W2RuPt (P4/mmm), on the lattice of W2RuNi by r²SCAN-L (remark: doubtful) -> average DOS within approximately ±0.2 eV of the Fermi level 0.442 states/eV per atom
CoPd4Ni2Au (P4mm) by HSE06 -> average DOS within approximately ±0.2 eV of the Fermi level 0.377 states/eV per atom, spin polarization near the Fermi level -47.83 %, largest local magnetic moment (spin contribution) 2.442 μB
orthorhombic NbRu$_4$Ge$_3$ (Pmmm) by r2SCAN -> average DOS within approximately ±0.2 eV of the Fermi level 0.366 states/eV per atom
trigonal NbNi$_2$Ag$_3$Al$_2$ (P3m1) by MS-B86bl -> average DOS within approximately ±0.2 eV of the Fermi level 0.506 states/eV per atom